Relaxed structures from a DFT study of interstitial Cu at the Ga core of the 30° Shockley partial in GaP (F-43m)

They can include metastable forms and reference structures, such as a clean host or a free molecule. Learned potentials proposed many of the starting structures, and made any amorphous part.

The defect in the perfect supercell (CuGa288P288, charge -1), relaxed in r2SCAN:
577
Lattice="20.0321 -18.8864 0 20.0321 18.8864 0 0 0 15.4207" pbc="T T T"
P 24.473 -10.241 -0.001
P 26.639 -7.104 0.006
Ga 22.253 -6.298 -0.001
P 22.255 -3.937 -0.001
P 28.896 -3.907 0.01
P 35.606 -3.936 0.004
Ga 24.483 -3.152 0.001
P 24.486 -0.789 -0.001
P 31.157 -0.713 0.006
Ga 26.713 0.002 0
P 26.709 2.364 -0.001
P 11.128 8.662 0.004
Ga 18.92 -15.739 1.926
P 18.919 -13.379 1.926
P 25.594 -13.383 1.926
Ga 14.468 -12.59 1.926
Ga 21.144 -12.593 1.926
P 14.467 -10.229 1.926
P 21.141 -10.233 1.927
P 27.814 -10.239 1.926
Ga 10.017 -9.442 1.925
Ga 16.693 -9.444 1.926
Ga 23.367 -9.447 1.928
P 10.018 -7.081 1.924
P 16.691 -7.084 1.926
P 23.35 -7.086 1.934
Ga 12.243 -6.295 1.925
Ga 18.917 -6.298 1.926
Ga 25.57 -6.298 1.941
P 5.566 -3.934 1.924
P 12.243 -3.934 1.925
P 18.918 -3.938 1.926
P 25.582 -3.937 1.936
Ga 21.145 -3.151 1.927
Ga 7.791 -3.146 1.925
Ga 14.469 -3.148 1.925
Ga 27.802 -3.134 1.935
Ga 34.506 -3.139 1.942
P 1.113 -0.789 1.925
P 7.792 -0.786 1.925
P 14.469 -0.788 1.925
P 21.147 -0.79 1.925
P 27.819 -0.773 1.936
P 34.504 -0.777 1.926
Ga 3.337 -0.002 1.925
Ga 10.017 0.002 1.925
Ga 16.696 -0.003 1.924
Ga 23.374 -0.003 1.926
Ga 30.041 0.025 1.941
Ga 36.727 0.002 1.924
P 3.338 2.358 1.925
P 10.018 2.361 1.925
P 16.697 2.356 1.922
P 23.373 2.359 1.925
P 30.044 2.381 1.933
P 36.728 2.364 1.926
Ga 5.564 3.145 1.925
Ga 12.244 3.149 1.924
Ga 18.922 3.146 1.923
Ga 25.598 3.149 1.926
Ga 32.275 3.152 1.927
P 12.245 5.507 1.923
P 18.922 5.506 1.921
P 25.598 5.51 1.924
P 32.274 5.513 1.926
Ga 7.788 6.292 1.924
Ga 14.473 6.292 1.924
Ga 21.147 6.295 1.922
Ga 27.823 6.299 1.925
P 14.473 8.645 1.919
P 21.148 8.655 1.92
P 27.824 8.659 1.924
Ga 10.009 9.433 1.943
Ga 16.694 9.443 1.921
Ga 23.372 9.443 1.923
P 16.705 11.802 1.919
P 23.375 11.804 1.921
Ga 18.924 12.587 1.924
Ga 25.598 12.592 1.923
P 18.921 14.949 1.923
Ga 21.143 15.736 1.924
P 30.026 -7.105 1.964
Ga 32.316 -6.327 1.978
P 32.287 -3.907 1.963
P 20.035 2.357 3.85
P 15.588 5.498 3.849
P 22.262 5.506 3.849
Ga 17.811 6.292 3.849
P 17.813 8.652 3.846
P 24.487 8.657 3.849
Ga 20.036 9.441 3.849
P 20.044 11.801 3.849
P 26.714 11.806 3.85
P 20.032 -16.527 3.853
Ga 22.258 -15.74 3.853
P 15.58 -13.378 3.854
P 22.257 -13.38 3.854
Ga 17.805 -12.593 3.854
Ga 24.484 -12.592 3.854
P 11.129 -10.228 3.853
P 17.804 -10.232 3.854
P 24.481 -10.232 3.855
Ga 13.354 -9.443 3.853
Ga 20.03 -9.446 3.855
Ga 26.709 -9.443 3.854
P 13.354 -7.082 3.853
P 20.023 -7.086 3.857
P 26.694 -7.083 3.861
Ga 8.906 -6.294 3.851
Ga 15.579 -6.296 3.853
Ga 22.247 -6.298 3.861
Ga 28.924 -6.308 3.875
P 8.905 -3.934 3.852
P 15.58 -3.937 3.853
P 22.25 -3.937 3.858
P 28.936 -3.936 3.854
P 35.623 -3.94 3.86
Ga 17.807 -3.152 3.853
Ga 24.477 -3.15 3.861
Ga 4.452 -3.147 3.852
Ga 11.13 -3.147 3.852
Ga 31.168 -3.134 3.875
P 4.453 -0.787 3.853
P 11.131 -0.787 3.853
P 17.809 -0.793 3.851
P 24.483 -0.787 3.857
P 31.155 -0.773 3.861
P 37.839 -0.79 3.853
Ga 6.678 0.001 3.853
Ga 13.357 -0.001 3.852
Ga 20.035 -0.003 3.852
Ga 26.709 0.007 3.861
Ga 33.385 0 3.854
P 6.679 2.36 3.853
P 13.358 2.358 3.852
P 26.707 2.368 3.858
P 33.386 2.363 3.855
Ga 8.905 3.149 3.853
Ga 15.586 3.141 3.851
Ga 22.261 3.146 3.852
Ga 35.612 3.146 3.854
Ga 28.932 3.159 3.86
P 8.906 5.508 3.853
P 28.933 5.518 3.856
Ga 11.136 6.291 3.855
Ga 24.485 6.296 3.851
Ga 31.161 6.298 3.854
P 11.137 8.647 3.86
Ga 13.369 9.422 3.854
Ga 26.711 9.446 3.851
P 13.389 11.779 3.892
Ga 15.604 12.584 3.854
Ga 22.265 12.59 3.85
P 22.261 14.951 3.851
Ga 17.812 15.733 3.855
Ga 20.031 18.883 3.853
Ga 18.918 -15.742 5.781
P 18.918 -13.38 5.781
P 25.599 -13.377 5.781
Ga 14.467 -12.592 5.781
Ga 21.144 -12.593 5.781
P 14.466 -10.231 5.781
P 21.143 -10.232 5.782
P 27.826 -10.228 5.782
Ga 10.016 -9.441 5.78
Ga 16.692 -9.445 5.781
Ga 23.37 -9.445 5.783
P 10.017 -7.081 5.78
P 16.688 -7.084 5.782
P 23.363 -7.084 5.786
P 30.052 -7.082 5.793
Ga 12.242 -6.295 5.78
Ga 18.913 -6.298 5.783
Ga 25.59 -6.297 5.789
Ga 32.282 -6.302 5.783
P 5.568 -3.933 5.779
P 12.242 -3.935 5.78
P 18.916 -3.938 5.782
P 25.596 -3.935 5.785
P 32.274 -3.939 5.792
Ga 27.828 -3.153 5.782
Ga 34.501 -3.157 5.785
Ga 7.792 -3.146 5.78
Ga 14.468 -3.149 5.78
Ga 21.142 -3.15 5.785
P 1.115 -0.788 5.781
P 7.792 -0.786 5.78
P 14.469 -0.79 5.779
P 21.145 -0.789 5.782
P 27.821 -0.788 5.785
P 34.498 -0.792 5.781
Ga 3.339 0 5.78
Ga 10.018 0.001 5.78
Ga 16.697 -0.008 5.778
Ga 23.371 -0.001 5.783
Ga 30.046 0.005 5.789
Ga 36.723 -0.006 5.781
P 16.7 2.349 5.775
P 3.34 2.361 5.781
P 10.019 2.36 5.781
P 23.371 2.36 5.781
P 30.045 2.368 5.785
P 36.725 2.357 5.781
Ga 5.566 3.149 5.781
Ga 12.246 3.145 5.781
Ga 18.923 3.143 5.777
Ga 32.273 3.147 5.783
Ga 25.596 3.151 5.784
P 12.248 5.502 5.782
P 18.926 5.502 5.774
P 25.596 5.512 5.781
P 32.273 5.51 5.782
Ga 7.795 6.298 5.781
Ga 14.478 6.283 5.778
Ga 21.15 6.293 5.777
Ga 27.82 6.302 5.782
P 14.48 8.638 5.777
P 21.153 8.652 5.774
P 27.822 8.662 5.78
Ga 10.025 9.444 5.785
Ga 16.703 9.437 5.776
Ga 23.375 9.443 5.777
P 16.714 11.798 5.777
P 23.383 11.804 5.775
Ga 18.934 12.586 5.778
Ga 25.604 12.593 5.777
P 18.927 14.949 5.782
Ga 21.149 15.737 5.781
P 20.032 -16.528 7.708
Ga 22.258 -15.74 7.708
P 15.579 -13.38 7.708
P 22.259 -13.379 7.708
Ga 17.805 -12.594 7.708
Ga 24.486 -12.59 7.709
P 11.128 -10.229 7.708
P 17.804 -10.232 7.708
P 24.486 -10.23 7.71
Ga 13.354 -9.443 7.708
Ga 20.03 -9.446 7.709
Ga 26.715 -9.441 7.712
P 13.352 -7.083 7.708
P 20.026 -7.085 7.709
P 26.711 -7.081 7.712
Ga 8.905 -6.294 7.708
Ga 15.577 -6.297 7.709
Ga 22.251 -6.297 7.711
Ga 28.946 -6.299 7.723
P 8.904 -3.934 7.708
P 15.578 -3.937 7.709
P 22.257 -3.936 7.71
P 28.936 -3.936 7.714
P 35.615 -3.941 7.712
Ga 17.805 -3.151 7.709
Ga 31.167 -3.158 7.723
Ga 4.455 -3.146 7.707
Ga 11.13 -3.147 7.708
Ga 24.486 -3.15 7.712
P 4.454 -0.786 7.708
P 11.13 -0.788 7.708
P 17.808 -0.791 7.708
P 24.483 -0.788 7.71
P 31.159 -0.79 7.712
P 37.838 -0.791 7.709
Ga 6.679 0.002 7.708
Ga 13.357 -0.003 7.708
Ga 20.033 -0.002 7.709
Ga 26.711 -0.002 7.712
Ga 33.386 -0.007 7.712
P 6.68 2.362 7.708
P 13.359 2.354 7.707
P 20.034 2.358 7.707
P 26.709 2.362 7.709
P 33.386 2.358 7.709
Ga 15.589 3.133 7.702
Ga 22.259 3.147 7.708
Ga 35.611 3.144 7.709
Ga 8.906 3.151 7.708
Ga 28.933 3.154 7.71
P 8.907 5.51 7.709
P 15.595 5.485 7.697
P 22.26 5.507 7.707
P 28.933 5.515 7.708
Ga 11.136 6.297 7.709
Ga 17.814 6.288 7.702
Ga 24.484 6.298 7.708
Ga 31.16 6.297 7.709
P 17.82 8.646 7.699
P 11.136 8.655 7.712
P 24.486 8.659 7.707
Ga 13.368 9.436 7.701
Ga 20.041 9.439 7.702
Ga 26.709 9.448 7.708
P 13.368 11.795 7.683
P 20.058 11.799 7.697
P 26.713 11.807 7.707
Ga 15.592 12.581 7.701
Ga 22.274 12.59 7.702
P 22.265 14.951 7.707
Ga 17.807 15.732 7.709
Ga 20.03 18.883 7.708
Ga 18.917 -15.742 9.636
P 18.919 -13.38 9.636
P 25.6 -13.377 9.636
Ga 14.467 -12.592 9.636
Ga 21.145 -12.593 9.636
P 14.466 -10.231 9.635
P 21.144 -10.232 9.636
P 27.828 -10.228 9.639
Ga 10.016 -9.441 9.635
Ga 16.692 -9.445 9.636
Ga 23.371 -9.445 9.637
P 10.017 -7.081 9.636
P 16.689 -7.084 9.636
P 23.365 -7.084 9.635
P 30.063 -7.079 9.64
Ga 12.241 -6.295 9.636
Ga 18.914 -6.298 9.636
Ga 25.593 -6.299 9.638
Ga 32.31 -6.321 9.622
P 32.274 -3.95 9.64
P 5.567 -3.933 9.636
P 12.242 -3.935 9.636
P 18.917 -3.938 9.636
P 25.597 -3.936 9.638
Ga 27.828 -3.153 9.647
Ga 34.497 -3.161 9.646
Ga 7.792 -3.146 9.636
Ga 14.468 -3.149 9.636
Ga 21.143 -3.15 9.636
P 1.115 -0.788 9.635
P 7.792 -0.786 9.636
P 14.469 -0.789 9.636
P 21.145 -0.789 9.636
P 27.823 -0.788 9.638
P 34.498 -0.794 9.638
Ga 3.339 0 9.635
Ga 10.018 0.001 9.635
Ga 16.696 -0.005 9.636
Ga 23.372 -0.001 9.637
Ga 30.049 0.003 9.638
Ga 36.722 -0.007 9.637
P 3.341 2.361 9.636
P 10.018 2.36 9.635
P 16.698 2.353 9.635
P 23.371 2.36 9.636
P 30.046 2.366 9.634
P 36.725 2.357 9.636
Ga 5.566 3.15 9.636
Ga 12.245 3.146 9.634
Ga 18.922 3.145 9.635
Ga 32.273 3.146 9.636
Ga 25.596 3.15 9.635
P 12.249 5.502 9.634
P 18.923 5.505 9.634
P 25.596 5.511 9.634
P 32.273 5.509 9.635
Ga 7.795 6.3 9.638
Ga 14.482 6.274 9.618
Ga 21.147 6.294 9.634
Ga 27.821 6.301 9.635
P 14.49 8.619 9.608
P 21.15 8.654 9.634
P 27.822 8.661 9.635
Ga 10.027 9.449 9.646
Ga 16.703 9.437 9.622
Ga 23.373 9.444 9.634
P 16.735 11.796 9.608
P 23.378 11.805 9.634
Ga 18.943 12.585 9.618
Ga 25.6 12.593 9.635
P 18.927 14.948 9.633
Ga 21.147 15.737 9.634
Ga 13.384 9.441 11.521
P 13.422 11.756 11.465
Ga 15.592 12.564 11.521
P 20.032 -16.528 11.563
Ga 22.257 -15.74 11.563
P 15.58 -13.379 11.563
P 22.258 -13.38 11.563
Ga 17.805 -12.593 11.563
Ga 24.484 -12.591 11.564
P 11.129 -10.228 11.563
P 17.804 -10.232 11.563
P 24.484 -10.232 11.564
Ga 13.354 -9.443 11.563
Ga 20.03 -9.446 11.563
Ga 26.713 -9.441 11.567
P 13.354 -7.082 11.563
P 20.025 -7.085 11.562
P 26.705 -7.081 11.561
Ga 8.904 -6.294 11.563
Ga 15.579 -6.296 11.564
Ga 22.25 -6.298 11.56
Ga 28.941 -6.301 11.571
P 35.62 -3.951 11.563
P 8.905 -3.933 11.563
P 15.58 -3.936 11.564
P 22.253 -3.937 11.562
P 28.933 -3.934 11.576
Ga 17.807 -3.15 11.564
Ga 24.48 -3.151 11.562
Ga 31.167 -3.153 11.571
Ga 4.451 -3.147 11.563
Ga 11.13 -3.146 11.563
P 4.453 -0.787 11.563
P 11.13 -0.787 11.563
P 17.808 -0.791 11.564
P 24.484 -0.788 11.564
P 31.157 -0.784 11.561
P 37.839 -0.792 11.563
Ga 6.678 0.001 11.563
Ga 13.356 0.001 11.564
Ga 20.034 -0.002 11.564
Ga 26.711 0.004 11.562
Ga 33.385 -0.005 11.567
P 6.679 2.361 11.563
P 13.357 2.359 11.563
P 20.034 2.358 11.563
P 26.708 2.366 11.562
P 33.386 2.36 11.563
Ga 15.584 3.145 11.562
Ga 22.26 3.147 11.563
Ga 35.611 3.145 11.563
Ga 8.906 3.151 11.563
Ga 28.934 3.156 11.56
P 8.908 5.509 11.564
P 15.585 5.5 11.558
P 22.26 5.507 11.562
P 28.934 5.516 11.561
Ga 11.137 6.303 11.56
Ga 17.808 6.296 11.56
Ga 24.484 6.296 11.563
Ga 31.161 6.298 11.562
P 11.147 8.654 11.563
P 17.808 8.655 11.559
P 24.486 8.657 11.562
Ga 20.032 9.442 11.56
Ga 26.709 9.446 11.563
P 20.041 11.803 11.558
P 26.712 11.806 11.563
Ga 22.261 12.59 11.561
P 22.26 14.951 11.563
Ga 17.801 15.729 11.56
Ga 20.029 18.883 11.563
Cu 32.443 -6.417 13.244
Ga 18.92 -15.739 13.49
P 18.919 -13.378 13.491
P 25.594 -13.383 13.491
Ga 14.468 -12.59 13.49
Ga 21.144 -12.593 13.49
P 14.467 -10.229 13.49
P 21.142 -10.233 13.491
P 27.822 -10.238 13.492
Ga 10.017 -9.442 13.49
Ga 16.693 -9.444 13.491
Ga 23.368 -9.447 13.49
P 10.017 -7.081 13.491
P 16.691 -7.084 13.491
P 23.356 -7.086 13.487
P 30.07 -7.102 13.453
Ga 12.242 -6.295 13.491
Ga 18.917 -6.298 13.491
Ga 25.58 -6.3 13.481
P 5.566 -3.934 13.49
P 12.243 -3.934 13.491
P 18.919 -3.938 13.491
P 25.585 -3.938 13.489
P 32.298 -3.95 13.453
Ga 21.145 -3.15 13.492
Ga 34.496 -3.154 13.487
Ga 7.791 -3.146 13.491
Ga 14.468 -3.148 13.491
Ga 27.806 -3.137 13.498
P 1.113 -0.79 13.49
P 7.792 -0.786 13.491
P 14.469 -0.788 13.491
P 21.147 -0.789 13.491
P 27.821 -0.776 13.489
P 34.506 -0.785 13.492
Ga 3.337 -0.002 13.49
Ga 10.017 0.002 13.491
Ga 16.696 -0.002 13.491
Ga 23.374 -0.003 13.492
Ga 30.046 0.017 13.48
Ga 36.725 0.001 13.491
P 3.338 2.358 13.491
P 10.018 2.361 13.491
P 16.697 2.356 13.49
P 23.373 2.359 13.491
P 30.045 2.376 13.487
P 36.728 2.363 13.491
Ga 5.563 3.145 13.491
Ga 18.921 3.147 13.49
Ga 25.598 3.149 13.491
Ga 12.244 3.152 13.491
Ga 32.275 3.151 13.49
P 12.245 5.51 13.491
P 18.921 5.507 13.488
P 25.598 5.51 13.49
P 32.274 5.512 13.49
Ga 7.788 6.294 13.491
Ga 14.472 6.301 13.484
Ga 21.146 6.295 13.489
Ga 27.822 6.299 13.49
P 14.466 8.652 13.476
P 21.147 8.655 13.488
P 27.823 8.66 13.49
Ga 10.02 9.448 13.487
Ga 16.686 9.448 13.486
Ga 23.371 9.444 13.489
P 16.696 11.806 13.476
P 23.375 11.804 13.489
Ga 18.915 12.585 13.483
Ga 25.598 12.592 13.49
P 18.918 14.948 13.49
Ga 21.14 15.735 13.49
Ga 31.35 -5.642 15.08
P 20.031 -16.529 15.418
Ga 22.255 -15.744 15.418
P 15.583 -13.373 15.419
P 22.253 -13.384 15.419
Ga 17.808 -12.59 15.419
Ga 24.479 -12.599 15.418
P 11.13 -10.228 15.418
P 17.806 -10.23 15.419
Ga 26.699 -9.461 15.416
Ga 13.355 -9.443 15.418
Ga 20.032 -9.445 15.419
P 13.355 -7.082 15.418
P 20.028 -7.085 15.419
Ga 8.904 -6.294 15.418
Ga 15.58 -6.296 15.419
Ga 28.857 -6.327 15.418
P 8.905 -3.933 15.418
P 15.581 -3.936 15.418
Ga 17.807 -3.15 15.419
Ga 4.451 -3.148 15.418
Ga 11.13 -3.146 15.418
Ga 31.164 -3.063 15.418
P 4.452 -0.787 15.418
P 11.13 -0.787 15.418
P 17.809 -0.791 15.418
P 37.838 -0.79 15.418
Ga 6.678 0.001 15.418
Ga 13.357 0.001 15.418
Ga 20.035 -0.002 15.418
Ga 33.399 0.016 15.416
P 6.679 2.36 15.418
P 13.357 2.36 15.417
P 20.035 2.358 15.417
P 33.392 2.374 15.419
Ga 15.584 3.148 15.416
Ga 22.261 3.146 15.418
Ga 8.905 3.15 15.418
Ga 28.935 3.153 15.419
Ga 35.617 3.154 15.418
P 8.905 5.508 15.418
P 15.583 5.505 15.413
P 22.26 5.507 15.416
P 28.935 5.514 15.418
Ga 11.132 6.306 15.418
Ga 17.807 6.297 15.415
Ga 24.485 6.296 15.417
Ga 31.162 6.297 15.418
P 17.807 8.656 15.412
P 24.486 8.657 15.416
Ga 13.361 9.447 15.411
Ga 20.03 9.443 15.415
Ga 26.71 9.445 15.417
P 13.382 11.784 15.369
P 20.036 11.803 15.413
P 26.712 11.806 15.417
Ga 15.578 12.583 15.411
Ga 22.258 12.589 15.416
P 22.259 14.951 15.417
Ga 17.796 15.731 15.418
Ga 20.029 18.882 15.418
